Simulation summary

Calculations on orthorhombic NiCuZn2 (110) (Pmmm) (4.2 Å film) with r2SCAN yield an E_vac − E_F of 4.6 eV.